{"formula": "amorphous HfO2 with 6.7 OH per 100 Å² of surface", "case": "reaction [C4H9O3P]H* + HfI4 → [C4H9O3P]HfI3* + HI at a full inhibitor layer of butylphosphonic acid (bound by BuPO3H2 + OH* → PC4H10O3* + H2O; 3.3 per nm²), less one molecule per cell,, 1.19 nm² surface unit cell", "xc": "r2SCAN+rVV10", "remark": "one patch of a glass that a learned potential made", "r‡(H–I) for the reacting atoms [Å]": 1.78, "r‡(Hf–O) for the reacting atoms [Å]": 2.20, "r‡(O–H) for the reacting atoms [Å]": 1.44, "r‡(Hf–I) for the reacting atoms [Å]": 3.11}
{"formula": "H loss from cyclo[C(O)CH2CHCHCHCH2CH2CH]* to the surface, giving cyclo[C(O)CH2CHCHCHCHCH2CH]* + H*, on Cu(111)", "xc": "RPBE//rev-vdW-DF2", "remark": "not checked against measurements", "reaction energy E_rxn, non-interacting separate adsorbates [eV]": 0.35}
{"formula": "the reaction Al(CH3)2I* → Al(CH3)2* + I* on Al-terminated Al3Ti(110)", "xc": "harmonic transition-state theory on RPBE//rev-vdW-DF2", "remark": "an adsorbate has partly split; no saddle, as the path falls straight to the products; further bonds break past the saddle", "log₁₀ of the forward rate constant k_f (s⁻¹) at 200 °C": 12.3, "log₁₀ of the forward rate constant k_f (s⁻¹) at 300 °C": 12.3, "log₁₀ of the forward rate constant k_f (s⁻¹) at 400 °C": 12.2}
{"formula": "amorphous SiO2 with 4.1 OH per nm²", "case": "reaction O-H* + Ti(NMe2)4 → O-Ti(NMe2)3* + HNMe2 (Ti(NMe2)4 = tetrakis(dimethylamido)titanium) at a full inhibitor layer of bis(dimethylamino)dimethylsilane (bound by SiMe2(NMe2)2 + H* → SiC4H12N* + C2H7N; 2.1 per nm²), 1.45 nm² cell", "xc": "optB88-vdW//r2SCAN+rVV10", "remark": "not checked against measurements; an unconfirmed saddle; one patch of a glass that a learned potential made; the slab has a lower form", "transition-state level, with the zero of energy at the separated reactants [eV]": -0.40, "activation energy from the adsorbed state [eV]": 0.57, "ΔE_TS = E_TS(with inhibitor) − E_TS(without inhibitor), best site on each surface [eV]": 1.24}
{"formula": "H-terminated Si(100)-(2×1), one H per dimer atom", "case": "etch step (*Si)2(*SiH)SiH + H2O(g) + NH3(g) → (*Si)2(*SiH)Si(OH) + H2(g) + NH3(g) (H2O replacing H, with NH3 as the proton's relay), surface unit cell of 1.18 nm²", "xc": "HSE06-D3(BJ)//r2SCAN+rVV10", "remark": "r2SCAN+rVV10 missed its lab check on barriers; the saddle may be that of another motion", "activation barrier relative to the adsorbed state [eV]": 0.75, "relative energy of the transition state, with the separated reactants as zero [eV]": 0.09, "E_a,rev (from the adsorbed products) [eV]": 0.97, "effective barrier including desorption, defined as the largest rise from any state to a later state [eV]": 0.75}
{"formula": "MgSiO3 with an amorphous structure", "case": "reaction Mg-O + HF → Mg-F + H-O of one molecule with one Mg-O bond, one 1.86 Å bond chosen for a low-energy saddle point, first coordination shell 5 O around the attacked Mg and 1 Si + 1 Mg around the leaving O, whose bond angle is 148°", "xc": "r2SCAN+rVV10", "remark": "this method missed its lab check on reaction energies; a learned potential made the glass; the search is unsure in glasses with a metal; the molecule falls apart with no barrier; the attacked bond doesn't fully break", "overall reaction energy from the free gas molecule and guest-free glass to the product (negative if downhill) [eV]": -0.90}
{"formula": "amorphous indium gallium zinc oxide with an atomic ratio of In:Ga:Zn = 2:1:2", "case": "O atom (neighbours Ga at 1.80 Å (which has 4 O), Zn at 2.04 Å (5 O), In at 2.07 Å (6 O); 2.8 Å from the defect) at interstitial H (charge -1; as H on metal; nearest metals Zn at 1.7 Å, In at 1.8 Å, In at 2.4 Å, In at 3.1 Å and Zn at 3.6 Å)", "xc": "r²SCAN", "remark": "not checked against measurements; a learned potential made the glass; usually not the lowest form at this charge; without the cell's charged background, about 0.2 eV higher per unit of positive charge; with the core hole its sign may differ", "O 1s XPS binding energy shift (initial-state approximation) referenced to the mean of all O sites in the defect-free film [eV]": -0.95, "initial-state contribution to the O 1s binding energy shift, referenced to the same atom with no defect present [eV]": -0.44}
{"formula": "wurtzite GaN with Gd on 8.33% of the cation sites", "case": "(0001) film at +3% biaxial strain, one quasi-random Ga44Gd4N48 cell", "xc": "GGA-PBEsol", "remark": "not checked against measurements", "kt² [%]": 6.4}
{"formula": "hydroxyl-covered α-Al2O3(0001) surface bearing 15.3 bridging OH groups nm⁻²", "case": "reaction O-H* + (O)2AlCl* → (O)3Al* + HCl (later ligand exchange; following O-H* + AlCl3 → O-AlCl2* + HCl and then O-H* + O-AlCl2* → (O)2AlCl* + HCl; the grafted Al is bonded to two O and one OH of the surface), surface cell area 1.37 nm²", "xc": "r2SCAN+rVV10", "remark": "this method missed its lab check on barriers; the products lie above the transition state; the saddle covers only part of the step", "reaction barrier [eV]": 1.49, "energetic span of the reaction path, desorption included (largest rise from any state to a later one) [eV]": 2.16}
{"formula": "gas-phase reaction Al(N(CH3)2)(C2H5)2 → Al(C2H5)2 + N(CH3)2", "xc": "r2SCAN+rVV10//PBE0-D3(BJ)", "remark": "not checked against measurements", "molar enthalpy of reaction at 298 K [kJ/mol]": 366.1}
{"formula": "an O vacancy near the interface of amorphous Al2O3 on β-Ga2O3(-201)", "case": "0.8 Å into the β-Ga2O3 from interface 2, at a site bonded to 3 Ga", "xc": "HSE", "remark": "one site in one model; a metastable level; this method missed its lab check", "ε(+1/0) − E_VBM(β-Ga2O3) [eV]": 2.71, "transition level below conduction band of β-Ga2O3 (+1/0) [eV]": 1.48, "Fermi level above the amorphous Al2O3 VBM at which charge states +1 and 0 have equal formation energy [eV]": 2.00, "separation between the amorphous Al2O3 conduction-band edge and the +1/0 trap level, E_C − E_t [eV]": 3.44}
{"formula": "TaN", "sg": "P-6m2", "case": "Si migration by the vacancy mechanism, on Ta's site, paired with a vacancy of Ta", "xc": "optB86b-vdW on r2SCAN geometries", "remark": "not checked against measurements; a structure wasn't relaxed in its final electronic state", "solute–vacancy binding energy (positive = attractive) [eV]": 1.03}
{"formula": "amorphous ternary oxide containing indium and zinc in a mole ratio of 2 to 1", "case": "H atom (neighbours Zn at 1.70 Å (which has 4 O), Zn at 1.82 Å (4 O), In at 2.33 Å (4 O); nearest O at 2.59 and 2.76 Å) at an O vacancy holding one H (charge 0; as H on metal; the missing O was bonded to 2 In and 1 Zn; nearest metals In at 2.0 Å, In at 2.0 Å, Zn at 3.0 Å, Zn at 3.3 Å and In at 3.7 Å)", "xc": "HSE06 on r2SCAN geometries", "remark": "not checked against measurements; a learned potential made the glass; it may ionize in a larger cell; this form is never the stable one in HSE06", "¹H Fermi contact hyperfine coupling [MHz]": 38.2, "¹H hyperfine coupling tensor principal component (smallest in magnitude) [MHz]": 35.2, "principal value of A(¹H) with the second-largest magnitude [MHz]": 36.0, "largest-magnitude principal value of the ¹H hyperfine tensor [MHz]": 43.5}
{"formula": "gas-phase ion-pair formation e⁻ + SnCl3(NHMe) → SnCl2(NHMe)⁺ + Cl⁻ + e⁻", "xc": "PBE0-D3(BJ)//ωB97X-D3(BJ)", "remark": "not checked against measurements", "thermochemical threshold E_th(0 K) [eV]": 7.82}
{"formula": "ScAl", "sg": "#221", "case": "Cl interstitial", "xc": "PBEsol + defect scattering theory", "remark": "not checked against measurements", "Δρ_0/c in the dilute limit [μΩ cm per at.%]": 22.7}
{"formula": "dissociative electron ionisation of an isolated OsOCl3 molecule giving neutral OsCl3, O⁺ and 2 outgoing electrons", "xc": "PBE0-D3(BJ)//ωB97X-D3(BJ)", "remark": "not checked against measurements", "thermochemical threshold E_th(0 K) [eV]": 18.88}
{"formula": "inward diffusion of N at the Ir(100) surface", "case": "1.7 N atoms/nm², from its most stable site on the surface to that up to 2.15 Å deep", "xc": "BEEF-vdW on rescaled rev-vdW-DF2 geometries", "remark": "the real surface reconstructs, unlike this one", "overall energy barrier without zero-point correction [eV]": 2.37}
{"formula": "aluminum nitride", "case": "Li interstitial, defect charge +1, conc. 1E20 cm-3, temp. 300 K, relaxation-time approx., w/o free-carrier scattering", "xc": "PBEsol (partly with r2SCAN force constants) + T-matrix and Boltzmann transport", "remark": "the same calculation in r2SCAN missed its lab check on dopants that give free carriers; the defect's scattering is probably a little low", "phonon frequency at 50% thermal conductivity accumulation [THz]": 4.0, "phonon mean free path Λ corresponding to a normalized cumulative thermal conductivity of 50% [nm]": 450}
{"formula": "host In-O bond close to the interface of an amorphous Al2O3 film on amorphous InGaZnO4", "case": "2.0 Å into the amorphous InGaZnO4 from interface 1, total charge 0, reaction: In-O + H2O → In-OH + H-O", "xc": "r²SCAN", "remark": "one path at one site in one model; the bonds that change differ from those named; only H's modes are counted, with one too many at the saddle; not checked against measurements", "zero-point energy correction to the forward activation energy, with hydrogen [eV]": -0.004, "ZPE correction to the forward barrier (D) [eV]": -0.003, "zero-point contribution to the barrier of the back reaction with hydrogen [eV]": -0.004, "zero-point correction to the reverse barrier with deuterium [eV]": -0.003, "ΔE_ZPE (reaction, H) [eV]": 0.000, "zero-point energy correction to the reaction energy, with deuterium [eV]": 0.000}
{"formula": "bare (110) face of tungsten", "case": "reaction HfCp(NMe2)3 → C11H22HfN3* + H* (by C-H scission; HfCp(NMe2)3 = (cyclopentadienyl)tris(dimethylamido)hafnium) at a full inhibitor layer of methanesulfonic acid (bound by MeSO3H → CH3SO3* + ½ H2; 6.1 per nm²), less one molecule per cell,, 1.48 nm² surface unit cell", "xc": "rev-vdW-DF2//r2SCAN+rVV10", "remark": "not checked against measurements; a lower path may exist; the inhibitors move aside, over an unknown barrier", "transition-state level, with the zero of energy at the separated reactants [eV]": 1.87, "activation energy from the adsorbed state [eV]": 2.59, "ΔE_TS = E_TS(with inhibitor) − E_TS(without inhibitor), best site on each surface [eV]": 4.54}
{"formula": "disordered RuO2 on Ru(0001) with an OH density of 3.8 nm⁻² (ruthenium native-oxide model)", "case": "reaction HfCl4 → HfCl3* + Cl*, cell footprint 1.57 nm², gas pressure set to 10 Pa", "xc": "transition-state theory on rev-vdW-DF2//r2SCAN+rVV10", "remark": "this method missed its lab check on sticking probabilities; a structure isn't fully relaxed; from a constrained structure, not a true saddle; its electronic state is in doubt; one patch of a glass that a learned potential made; with estimated vibrations", "log10(k_rev/s⁻¹) at 250 °C": 8.3}
{"formula": "the reaction CH3CH(CH3)CHC(CH3)CH3* → CH3C(CH3)CHC(CH3)CH3* + H* on Ru(0001)", "xc": "harmonic transition-state theory on optB88-vdW//rev-vdW-DF2", "remark": "the same calculation in rev-vdW-DF2 missed its lab check on barriers", "log₁₀ of the forward rate constant k_f (s⁻¹) at 200 °C": 11.5, "log₁₀ of the forward rate constant k_f (s⁻¹) at 300 °C": 11.8, "log₁₀ of the forward rate constant k_f (s⁻¹) at 400 °C": 12.0, "common logarithm of the rate constant of the back reaction in s⁻¹ per site, at 300 °C and unit coverages": 6.6, "log10 of the reactive sticking coefficient at 300 °C": 0.0}
{"formula": "amorphous indium gallium zinc oxide with an atomic ratio of In:Ga:Zn = 1:1:4", "case": "Zn atom (neighbours O at 1.91, 1.96 and 2.02 Å; H at 1.65 Å; nearest metal Zn at 3.01 Å; 1.65 Å from the defect) at an O vacancy holding two H (charge 0; as two H on metals; the missing O was bonded to 4 Zn; nearest metals Zn at 1.9 Å, Zn at 2.0 Å, Zn at 2.1 Å, Zn at 2.1 Å and Zn at 3.7 Å)", "xc": "HSE06 on r2SCAN geometries", "remark": "such values missed their lab check; a learned potential made the glass; includes a lasting rearrangement of the glass", "electric quadrupole interaction constant C_Q(⁶⁷Zn) [MHz]": -14.1, "asymmetry parameter η of the electric field gradient tensor": 0.33}
{"formula": "isolated Au atom on unsupported graphene with a divacancy whose rim has 4 C sites occupied by N", "xc": "RPBE on r2SCAN+rVV10 geometries", "remark": "the same calculation in r2SCAN+rVV10 missed its lab check", "depth of the deepest binding site below the free-atom energy (positive if bound) [eV]": 1.90, "energy at the most stable site relative to an adatom on the pristine sheet [eV]": -2.11}